First-principles data

| Formula | Symmetry | Method | Magnitude of e²qQ/h at the Ge site [MHz] | Frequency of the uppermost Ge NQR line [MHz] | zz component of the C electric-field-gradient tensor in its principal axis system [×10²¹ V/m²] | η of the EFG at C |
|---|---|---|---|---|---|---|
| AlV4GeC2 | P-6m2 | r2SCAN | 85.9 | 14.3 | 0.05 | 0.00 |